r²SCAN on HSE06 geometries predicts that P on In's site next to P on In's site in zinc-blende InP [F-43m] (charge -1, spin 1/2, about C1 symmetry, nucleus: P with 2 P at 2.23 to 2.24 Å, part of the defect and with the most spin) (remark: this charge is never the stable one) has a spin-up minus spin-down electron count in the atom's Voronoi cell of 0.384 electrons.
PBEsol on HSE06 geometries predicts that silicon substituting for aluminum paired with nitrogen substituting for oxygen (Si(Al)–N(O)) in alpha-alumina (charge +1, spin 1/2, about C1 symmetry, nucleus: Si with 5 O at 1.77 to 1.91 Å and 1 N at 1.80 Å, part of the defect, 1.8 Å from the atom with the most spin) has a spin-up minus spin-down electron count in the atom's Voronoi cell of -0.002 electrons.
PBEsol on HSE06 geometries predicts that yttrium substituting for hafnium paired with strontium substituting for hafnium (Y(Hf)–Sr(Hf)) in HfZrO4 (HZO) [Pc] (polar orthorhombic phase, Hf and Zr in alternate (001) planes, charge 0, spin 1/2, about C1 symmetry, nucleus: Hf with 7 O at 1.96 to 2.25 Å, 3.14 Å from the atom with the most spin) (remark: a lower, rearranged state exists) has a spin-up minus spin-down electron count in the atom's Voronoi cell of -0.004 electrons.
PBEsol on HSE06 geometries predicts that Os on Ti's site in tetragonal SrTiO3 [I4/mcm] (charge +3, spin 1/2, about C1 symmetry, nucleus: Os with 6 O at 1.82 to 1.89 Å, part of the defect and with the most spin) (remark: some of the distortion may be the host's own) has a spin-up minus spin-down electron count in the atom's Voronoi cell of 0.503 electrons.
hybrid DFT (HSE06) gives Ca on Y's site in cubic Y2O3 [Ia-3] (charge 0, spin 1/2, on the Y site with 6 O at a mean 2.28 Å, about C1 symmetry, nucleus: Y with 6 O at 2.22 to 2.31 Å, 2.3 Å from the atom with the most spin) (remark: a lower, rearranged state exists) a spin-up minus spin-down electron count in the atom's Voronoi cell of -0.011 electrons, a N_s↑ − N_s↓ in the atom's PAW sphere of -0.002 electrons, an atomic p spin population ρ_p (PAW sphere) of -0.006 electrons, a N_d↑ − N_d↓ in the atom's PAW sphere of -0.013 electrons and a N_f↑ − N_f↓ in the atom's PAW sphere of 0.001 electrons.
r²SCAN on HSE06 geometries gives a silicon-on-nitrogen antisite defect paired with oxygen substituting for nitrogen (Si(N)–O(N)) in β-silicon nitride (charge -1, spin 1/2, on the N site with 3 Si at a mean 1.74 Å and the N site with 3 Si at a mean 1.74 Å, about C1 symmetry, nucleus: Si with 3 Si at 2.17 to 2.19 Å, part of the defect, 2.54 Å from the atom with the most spin) a spin-up minus spin-down electron count in the atom's Voronoi cell of 0.100 electrons.
PBEsol on HSE06 geometries gives substitutional tellurium paired with substitutional germanium (Te(Si)–Ge(Si)) in diamond cubic silicon (charge +1, spin 1/2, about C3v symmetry, nucleus: Te with 3 Si at 2.63 to 2.64 Å and 1 Ge at 2.73 Å, part of the defect, 2.73 Å from the atom with the most spin) (remark: probably depends on the cell's size; sensitive to the k-mesh) a spin-up minus spin-down electron count in the atom's Voronoi cell of 0.024 electrons.
r²SCAN on HSE06 geometries predicts that a nitrogen vacancy paired with hafnium substituting for aluminum (V(N)–Hf(Al)) in 2H-aluminum nitride (charge -1, spin 1/2, about C1 symmetry, nucleus: Hf with 4 N at 2.09 to 2.93 Å, part of the defect and with the most spin) has a spin-up minus spin-down electron count in the atom's Voronoi cell of 0.329 electrons.
PBEsol on HSE06 geometries gives tantalum substituting for hafnium paired with aluminum substituting for hafnium (Ta(Hf)–Al(Hf)) in monoclinic hafnium oxide (charge -1, spin 1/2, about C1 symmetry, nucleus: Hf with 7 O at 2.03 to 2.25 Å, 3.38 Å from the atom with the most spin) a spin-up minus spin-down electron count in the atom's Voronoi cell of 0.008 electrons.
PBEsol on HSE06 geometries gives yttrium substituting for hafnium paired with boron substituting for silicon (Y(Hf)–B(Si)) in zircon-type hafnium silicate (charge -1, spin 1/2, about Cs symmetry, nucleus: Hf with 8 O at 2.10 to 2.26 Å, 4.19 Å from the atom with the most spin) a spin-up minus spin-down electron count in the atom's Voronoi cell of 0.009 electrons.
DD-PBE0 on HSE06 geometries predicts that chlorine substituting for oxygen paired with calcium substituting for zirconium (Cl(O)–Ca(Zr)) in monoclinic zirconia [P21/c] (charge -2, spin 1/2, on the O site with 3 Zr at a mean 2.09 Å, about C1 symmetry, nucleus: Zr with 7 O at 2.07 to 2.29 Å, 3.11 Å from the atom with the most spin) has a spin-up minus spin-down electron count in the atom's Voronoi cell of 0.187 electrons.
r²SCAN on HSE06 geometries gives a silicon vacancy paired with tin substituting for germanium (V(Si)–Sn(Ge)) in zinc blende SiGe (an ordered alloy, charge -1, spin 1/2, about Cs symmetry, nucleus: Ge with 3 Si at 2.40 to 2.46 Å and 1 Sn at 2.94 Å, 3.75 Å from the atom with the most spin) (remark: sensitive to the k-mesh) a spin-up minus spin-down electron count in the atom's Voronoi cell of -0.030 electrons.
hybrid DFT (HSE06) predicts that niobium substituting for magnesium (Nb(Mg)) in cubic MgO (magnesium oxide) [Fm-3m] (charge 0, spin 3/2, about Oh symmetry, nucleus: Nb with 6 O at 2.21 Å, part of the defect and with the most spin) has a spin-up minus spin-down electron count in the atom's Voronoi cell of 2.197 electrons, a N_s↑ − N_s↓ in the atom's PAW sphere of 0.014 electrons, an atomic p spin population ρ_p (PAW sphere) of 0.014 electrons and a N_d↑ − N_d↓ in the atom's PAW sphere of 2.088 electrons.
DD-PBE0 on HSE06 geometries gives calcium substituting for gallium (Ca(Ga)) in wurtzite gallium nitride [P63mc] (charge +1, spin 1, about Cs symmetry, nucleus: Ca with 4 N at 2.19 to 2.26 Å, part of the defect, 2.26 Å from the atom with the most spin) a spin-up minus spin-down electron count in the atom's Voronoi cell of 0.082 electrons.
hybrid DFT (HSE06) predicts that silver substituting for silicon (Ag(Si)) in 4H-silicon carbide [P63mc] (4H polytype, charge +1, spin 1, on the hexagonal site of Si, about C1 symmetry, nucleus: Si with 4 C at 1.86 to 1.89 Å, 1.86 Å from the atom with the most spin) has a spin-up minus spin-down electron count in the atom's Voronoi cell of 0.007 electrons, a N_s↑ − N_s↓ in the atom's PAW sphere of -0.003 electrons, an atomic p spin population ρ_p (PAW sphere) of -0.006 electrons and a N_d↑ − N_d↓ in the atom's PAW sphere of 0.009 electrons.
r²SCAN on HSE06 geometries predicts that yttrium substituting for lanthanum paired with silicon substituting for lanthanum (Y(La)–Si(La)) in hexagonal lanthanum oxide [P-3m1] (charge 0, spin 1/2, about Cs symmetry, nucleus: La with 7 O at 2.35 to 2.76 Å, 3.98 Å from the atom with the most spin, mean of 2 alike) (remark: this charge is never the stable one) has a spin-up minus spin-down electron count in the atom's Voronoi cell of 0.008 electrons.
r²SCAN on HSE06 geometries predicts that an arsenic vacancy paired with a gallium-on-arsenic antisite defect (V(As)–Ga(As)) in zinc blende gallium arsenide [F-43m] (charge 0, spin 1/2, about C1 symmetry, nucleus: Ga with 4 Ga at 2.41 to 2.58 Å, part of the defect and with the most spin) has a spin-up minus spin-down electron count in the atom's Voronoi cell of 0.222 electrons.
PBEsol on HSE06 geometries gives a silicon–oxygen divacancy (V(Si)–V(O)) in zircon-type ZrSiO4 (charge -1, spin 1/2, about C1 symmetry, nucleus: Si with 4 O at 1.62 to 1.63 Å, 5.49 Å from the atom with the most spin) (remark: this charge is never the stable one) a spin-up minus spin-down electron count in the atom's Voronoi cell of 0.001 electrons.
PBEsol on HSE06 geometries gives N on O's site next to N on O's site in rutile SnO2 [P42/mnm] (charge +2, spin 1, about C1 symmetry, nucleus: Sn with 5 O at 2.00 to 2.06 Å and 1 N at 2.26 Å, 3.17 Å from the atom with the most spin) a spin-up minus spin-down electron count in the atom's Voronoi cell of 0.033 electrons.
hybrid DFT (HSE06) predicts that the phosphorus–vacancy pair (V(Ge)–P(Ge)) in diamond-cubic germanium (at the measured lattice, charge -2, spin 1/2, about Cs symmetry, nucleus: Ge with 4 Ge at 2.45 to 2.46 Å, 4.32 Å from the atom with the most spin, mean of 2 alike) (remark: probably depends on the cell's size; sensitive to the k-mesh) has a spin-up minus spin-down electron count in the atom's Voronoi cell of 0.017 electrons, a N_s↑ − N_s↓ in the atom's PAW sphere of 0.001 electrons and an atomic p spin population ρ_p (PAW sphere) of 0.009 electrons.
hybrid DFT (HSE06) gives Si on B's site next to a vacancy of N in BN [F-43m] (charge 0, spin 1, about C3v symmetry, nucleus: Si with 3 N at 1.85 Å and 3 B at 2.18 Å, part of the defect and with the most spin) a spin-up minus spin-down electron count in the atom's Voronoi cell of 0.360 electrons, a N_s↑ − N_s↓ in the atom's PAW sphere of -0.009 electrons, an atomic p spin population ρ_p (PAW sphere) of 0.133 electrons and a N_d↑ − N_d↓ in the atom's PAW sphere of 0.093 electrons.
hybrid DFT (HSE06) gives palladium substituting for titanium (Pd(Ti)) in rutile (titanium dioxide) (charge +1, spin 1/2, about C1 symmetry, nucleus: Ti with 6 O at 1.80 to 2.16 Å, 2.16 Å from the atom with the most spin) (remark: a lower, rearranged state exists) a spin-up minus spin-down electron count in the atom's Voronoi cell of -0.015 electrons, a N_s↑ − N_s↓ in the atom's PAW sphere of -0.001 electrons, an atomic p spin population ρ_p (PAW sphere) of -0.003 electrons and a N_d↑ − N_d↓ in the atom's PAW sphere of -0.013 electrons.